r2SCAN+rVV10 gives NaCePu₂Se₄ [P2/m] an electrons per atom (filled shells, Se 4p) of 4.5 and a band centre from the Fermi level (filled shells, Se 4p) of -3.89 eV.

r2SCAN+rVV10 gives Rb2ScPaSe4 [P2/m] an electrons per atom (filled shells, Se 4p) of 4.8 and a band centre from the Fermi level (filled shells, Se 4p) of -3.78 eV.

r2SCAN+U predicts that Ca₂YMoO₆ [P2₁/c] has an electrons per atom (filled shells, Y 4d) of 1.3, a band centre from the valence band top (filled shells, Y 4d) of -4.18 eV, an electrons per atom (filled shells, Mo 4d) of 3.5, a band centre from the valence band top (filled shells, Mo 4d) of -5.08 eV, an electrons per atom (filled shells, O 2p) of 5.1 and a band centre from the valence band top (filled shells, O 2p) of -3.62 eV.

r²SCAN predicts that Hf₄Ni₁₅Sn [P4/mmm] has an electrons per atom (filled shells, Sn 5p) of 3.0 and a band centre from the Fermi level (filled shells, Sn 5p) of -4.80 eV.

r²SCAN gives Hf2ZrPd4Si4 [Immm] an electrons per atom (filled shells, Si 3p) of 3.0 and a band centre from the Fermi level (filled shells, Si 3p) of -3.93 eV.

r2SCAN+rVV10 gives Rb₃TaTe₂Se₂ [Fmm2] an electrons per atom (filled shells, Rb 4p) of 6.0, a band centre from the valence band top (filled shells, Rb 4p) of -10.68 eV, an electrons per atom (filled shells, Ta 5d) of 3.7, an electrons per atom (filled shells, Te 5s) of 1.8, a band centre from the valence band top (filled shells, Te 5s) of -9.64 eV and an electrons per atom (filled shells, Te 5p) of 4.8.

r²SCAN gives KAu₄In₂ [I4/mcm] an electrons per atom (filled shells, In 5p) of 2.3 and a band centre from the Fermi level (filled shells, In 5p) of -3.38 eV.

r²SCAN predicts that AgAu3 [Cmmm] has an electrons per atom (filled shells, Ag 4d) of 9.9, a band centre from the Fermi level (filled shells, Ag 4d) of -4.66 eV, an electrons per atom (filled shells, Au 5d) of 9.8 and a band centre from the Fermi level (filled shells, Au 5d) of -4.33 eV.

r²SCAN predicts that RhCu₁₄Zn [Amm2] has an electrons per atom (filled shells, Rh 4d) of 8.7, a band centre from the Fermi level (filled shells, Rh 4d) of -2.36 eV, an electrons per atom (filled shells, Cu 3d) of 9.8, a band centre from the Fermi level (filled shells, Cu 3d) of -2.93 eV, an electrons per atom (filled shells, Zn 3d) of 10 and a band centre from the Fermi level (filled shells, Zn 3d) of -7.50 eV.

r²SCAN predicts that MgAt₂O₆ [P2₁] has an electrons per atom (filled shells, At 6p) of 2.0, a band centre from the valence band top (filled shells, At 6p) of -4.92 eV, an electrons per atom (filled shells, O 2p) of 5.0 and a band centre from the valence band top (filled shells, O 2p) of -2.15 eV.

r2SCAN+rVV10 gives RbGa₂I₈ [C2/m] an electrons per atom (filled shells, Rb 4p) of 6.0, a band centre from the valence band top (filled shells, Rb 4p) of -10.41 eV, an electrons per atom (filled shells, Ga 4s) of 1.1, a band centre from the valence band top (filled shells, Ga 4s) of -7.11 eV, an electrons per atom (filled shells, Ga 4p) of 1.8 and an electrons per atom (filled shells, I 5p) of 5.2.

r²SCAN predicts that LaAuGe [P6₃mc] has an electrons per atom (filled shells, Ge 4s) of 1.4, a band centre from the Fermi level (filled shells, Ge 4s) of -8.77 eV, an electrons per atom (filled shells, Ge 4p) of 3.2 and a band centre from the Fermi level (filled shells, Ge 4p) of -2.60 eV.

r²SCAN predicts that CsClF₄ [I4/mcm] has an electrons per atom (filled shells, Cs 5p) of 6.0, a band centre from the valence band top (filled shells, Cs 5p) of -5.05 eV, an electrons per atom (filled shells, Cl 3p) of 3.5, a band centre from the valence band top (filled shells, Cl 3p) of -4.45 eV, an electrons per atom (filled shells, F 2p) of 5.4 and a band centre from the valence band top (filled shells, F 2p) of -2.52 eV.

r²SCAN predicts that La2RhCu2 [C2/m] has an electrons per atom (filled shells, La 5d) of 2.2, a band centre from the Fermi level (filled shells, La 5d) of -2.13 eV, an electrons per atom (filled shells, La 4f) of 0.2, a band centre from the Fermi level (filled shells, La 4f) of -1.91 eV, an electrons per atom (filled shells, Rh 4d) of 8.4 and a band centre from the Fermi level (filled shells, Rh 4d) of -2.34 eV.

r²SCAN gives Hf₃NiSb₇ [Pnma] an electrons per atom (filled shells, Hf 5d) of 3.2, a band centre from the Fermi level (filled shells, Hf 5d) of -2.64 eV, an electrons per atom (filled shells, Ni 3d) of 8.9, a band centre from the Fermi level (filled shells, Ni 3d) of -2.25 eV, an electrons per atom (filled shells, Sb 5s) of 1.6 and a band centre from the Fermi level (filled shells, Sb 5s) of -9.61 eV.

r²SCAN predicts that Zr₃CoRu₂ [P4/mmm] has an electrons per atom (filled shells, Zr 4d) of 3.0, a band centre from the Fermi level (filled shells, Zr 4d) of -2.64 eV, an electrons per atom (filled shells, Co 3d) of 7.7, a band centre from the Fermi level (filled shells, Co 3d) of -2.39 eV, an electrons per atom (filled shells, Ru 4d) of 7.4 and a band centre from the Fermi level (filled shells, Ru 4d) of -2.68 eV.

r²SCAN gives Lu₃HgN [Pm3̄m] an electrons per atom (filled shells, Lu 5d) of 2.1, a band centre from the Fermi level (filled shells, Lu 5d) of -2.26 eV, an electrons per atom (filled shells, Lu 4f) of 14, a band centre from the Fermi level (filled shells, Lu 4f) of -4.95 eV, an electrons per atom (filled shells, Hg 5d) of 9.8 and a band centre from the Fermi level (filled shells, Hg 5d) of -7.21 eV.

r2SCAN+rVV10 predicts that KGdBeSe₃ [Cmcm] has an electrons per atom (filled shells, K 3p) of 6.0, a band centre from the valence band top (filled shells, K 3p) of -13.19 eV, an electrons per atom (filled shells, Gd 5d) of 1.8, an electrons per atom (filled shells, Gd 4f) of 7.1, a band centre from the valence band top (filled shells, Gd 4f) of -4.24 eV and an electrons per atom (filled shells, Se 4p) of 4.7.

r2SCAN+rVV10 predicts that C12H4Cl3O5S5 [P-1] has an electrons per atom (filled shells, S 3p) of 3.2, a band centre from the valence band top (filled shells, S 3p) of -5.18 eV, an electrons per atom (filled shells, Cl 3p) of 4.9 and a band centre from the valence band top (filled shells, Cl 3p) of -4.45 eV.

r²SCAN predicts that Ru₂TaSn [I4/mmm] has an electrons per atom (filled shells, Ru 4d) of 7.5, a band centre from the Fermi level (filled shells, Ru 4d) of -2.92 eV, an electrons per atom (filled shells, Ta 5d) of 3.7, a band centre from the Fermi level (filled shells, Ta 5d) of -3.56 eV, an electrons per atom (filled shells, Sn 5s) of 1.2 and a band centre from the Fermi level (filled shells, Sn 5s) of -9.31 eV.

r²SCAN predicts that RhPd₁₂Cu₃ [P4/mmm] has an electrons per atom (filled shells, Rh 4d) of 8.2, a band centre from the Fermi level (filled shells, Rh 4d) of -2.48 eV, an electrons per atom (filled shells, Pd 4d) of 9.3, a band centre from the Fermi level (filled shells, Pd 4d) of -2.71 eV, an electrons per atom (filled shells, Cu 3d) of 9.8 and a band centre from the Fermi level (filled shells, Cu 3d) of -2.03 eV.

r²SCAN predicts that MgHfPt [Pnma] has an electrons per atom (filled shells, Hf 5d) of 3.3, a band centre from the Fermi level (filled shells, Hf 5d) of -2.62 eV, an electrons per atom (filled shells, Pt 5d) of 8.9 and a band centre from the Fermi level (filled shells, Pt 5d) of -4.06 eV.

r²SCAN gives Au9ZnIn2 [P-1] an electrons per atom (filled shells, In 5p) of 2.4 and a band centre from the Fermi level (filled shells, In 5p) of -3.96 eV.

r²SCAN gives SrPdO(PO4) [C2/c] an electrons per atom (filled shells, Pd 4d) of 8.3, a band centre from the Fermi level (filled shells, Pd 4d) of -2.43 eV, an electrons per atom (filled shells, P 3p) of 1.0, a band centre from the Fermi level (filled shells, P 3p) of -5.37 eV, an electrons per atom (filled shells, O 2p) of 5.0 and a band centre from the Fermi level (filled shells, O 2p) of -3.27 eV.